Q: What does r2SCAN meta-GGA give for rhombohedral Li4SeS (R-3m, No. 166) (1 + 1 superlattice)?
A: The electron effective mass is 0.39 m₀.

Task: estimate the DFT (PBEsol) result for ScAlN2 (R3m).
Answer: electron effective mass 1.76 m₀